| compound | symmetry | case | theory | remark | result |
|---|---|---|---|---|---|
| monoclinic In3Au2Sb3P2 | C2/m, monoclinic | - | TM | - | density of states within about 0.4 eV of the Fermi level 0.474 states/eV per atom |
| (10-10) Mo2GaC MAX phase surface | - | 5.3 Å slab | DFT (r2SCAN) | - | mean distance to the nearest neighbour 2.238 Å; distance between the film's outermost nuclei 6.258 Å; shortest distance between two atoms 2.092 Å |
| (010) orthorhombic GaAl2As2Sb surface | Imm2, orthorhombic | 6.2 Å slab | HSE12s | - | computed smallest direct gap 1.382 eV |
| (110) tetragonal RuPdGa2 surface | P4/mmm, tetragonal | 8.6 Å slab | DFT (r2SCAN) | - | density of states within about 0.2 eV of the Fermi level 0.417 states/eV per atom |
| gamma2-Mn5Al8 | - | - | GAM | - | density of states within about 0.4 eV of the Fermi level 0.552 states/eV per atom; spin polarisation near the Fermi level -30.24 %; largest spin moment on one atom 3.346 μB |
| (110) tetragonal WVO4 surface | I41md, tetragonal | 4.7 Å slab | hybrid DFT (HSE06) | doubtful: it includes the strain energy of another functional's geometry | surface energy 0.62 J/m2 |
| hexagonal Sc3Ir2NiSn3 | P-62m, hexagonal | - | DFT-PBEsol | - | formation energy -0.83 eV/atom |
| Cs2KI3 | - | (11-20) film, about 10 Å thick ({110} on the underlying cubic axes), with Tl for the outermost Cs | DFT (r2SCAN) | - | ionization potential 5.80 eV |
| (100) orthorhombic Ba4AsBr5 surface | Immm, orthorhombic | 4.9 Å slab | DFT (r2SCAN) | - | ionization potential 3.83 eV |
| hexagonal La3PdSn3Ge2 | P-62m, hexagonal | - | DFT-PBEsol | - | density of states within about 0.2 eV of the Fermi level 0.572 states/eV per atom |
| trigonal ZrTaC2 | P3m1, trigonal | substitutional Sc impurity at the Ta site (site 2 of 3), site fraction 1/9 | hybrid DFT (HSE06) | - | density of states within about 0.4 eV of the Fermi level 0.206 states/eV per atom |
| (100) monoclinic Ag5Cu2 surface | C2/m, monoclinic | 14.2 Å slab | DFT (LDA) | - | work function 4.51 eV |
| HfSeH2 | R-3m | sheet, 1 layer | rev-vdW-DF2 | - | hole mass (harmonic mean over directions) 0.422 m_e |
| (110) tetragonal CaMgLa2 surface | P4/mmm, tetragonal | 14.1 Å slab | hybrid DFT (HSE06) | - | computed band gap 0.00 eV |
| Ca2Zn7Cu5Ge4 | Fmm2 | - | PET-OMat-S (machine-learned potential) | - | volume 16.4 Å³/atom |
| rhombohedral Ba3NiO4 | R-3c, rhombohedral | substitutional Co impurity at the Ni site, site fraction 1/4 | DFT-PBEsol | - | net spin moment of the cell 9 μB; largest spin moment on one atom 2.185 μB |
| monoclinic lanthanum orthotantalate (LaTaO4) | C2/c, monoclinic | - | DFT (r2SCAN) | - | bulk modulus 139 GPa |
| β-LAH | - | - | hybrid DFT (HSE06) | - | computed smallest direct gap 5.038 eV |
| (10-10) hexagonal Ta2Ni3Al surface | P63/mmc, hexagonal | 8.4 Å slab | DFT-PBEsol | - | work function 4.42 eV |
| beta-nickel monoaluminide | - | substitutional Nb impurity at the Ni site, site fraction 1/16 | DFT-PBEsol | - | density of states within about 0.4 eV of the Fermi level 0.523 states/eV per atom |
| hexagonal AsSeCl | P63mc, hexagonal | two-dimensional (2D) nanosheet, number of layers: 3 | DFT (LDA) | - | cleavage energy 0.31 J/m2 |
| monoclinic In2GaBSb4 | Pm, monoclinic | - | hybrid DFT (HSE06) | - | computed band gap 0.00 eV |
| tetragonal SrAuF4 | I4/mcm, tetragonal | neutral interstitial Au, relative to the pure elements, supercell of 24 atoms | SevenNet-0 (machine-learned potential) | - | formation energy 1.87 eV |
| (110) cubic ZrFeRhGa surface | F-43m, cubic | 4.3 Å slab | DFT (r2SCAN) | - | mean distance to the nearest neighbour 2.555 Å; distance between the film's outermost nuclei 2.422 Å; shortest distance between two atoms 2.545 Å |
| monoclinic AuTlBr4 | C2/m, monoclinic | two-dimensional (2D) nanosheet, 1 monolayer | hybrid DFT (HSE06) | - | electron affinity 5.37 eV |
| TlCdInBr6 | P312 | - | PET-OMAD-S (machine-learned potential) | - | bulk modulus 17 GPa |
| trigonal Pd2Ge | P31m, trigonal | substitutional Ni impurity at the Ge site (site 1 of 2), site fraction 1/9 | MACE-MPA-0 (machine-learned potential) | - | substitution energy 2.08 eV |
| (100) orthorhombic BaCaCdAs2 surface | Cmc21, orthorhombic | 4.4 Å slab | TM | - | computed smallest direct gap 0.813 eV |
| WMo3Se3Te5 | P1 | - | r2SCAN+rVV10 | - | lattice constant a 3.451 Å; lattice constant b 5.978 Å; lattice constant c 14.24 Å |
| (010) monoclinic AgCuAl surface | P21/m, monoclinic | 8.8 Å slab | optPBE-vdW | doubtful | density of states within about 0.2 eV of the Fermi level 0.345 states/eV per atom |
| monoclinic HfZr2TaS8 | C2/m, monoclinic | substitutional P impurity at the S site (site 3 of 4), site fraction 1/16 | PET-OMat-S (machine-learned potential) | doubtful: it includes the strain energy of another functional's geometry | substitution energy 2.38 eV |
| ScZnGe | P63/mmc | As substituting for Ge, 1 in 12 | hybrid DFT (HSE06) | - | density of states within about 0.4 eV of the Fermi level 0.195 states/eV per atom |